First-principles data

Crystal & Case & Method & Remark & Lower limit of log10 of the uptake rate on Si3N4 over that on SiO2 (150 °C) & Upper limit of log10 of the uptake rate on Si3N4 over that on SiO2 (150 °C) \\
\hline
a-Si$_3$N$_4$ [4.3 NH$_2$ + 4.3 NH per nm²] in comparison with a-SiO$_2$ [4.1 OH per nm²] & initial uptake of bis(2,4-dimethylpentadienyl)ruthenium with no inhibitor, precursor pressure of 10 Pa & transition-state theory on HSE06-D3(BJ)//r2SCAN+rVV10 (no better than guessing on published processes) & r2SCAN+rVV10 missed its lab check on sticking probabilities; first steps on ideal surfaces, not a film's selectivity; one patch of a glass that a learned potential made; the limits are for a further step that takes 1 s or no time; the slab has a lower form; this approach missed its lab check on selectivity; uptake on Si3N4 may be too high; uptake on SiO2 is rough & -9.3 & -0.3 \\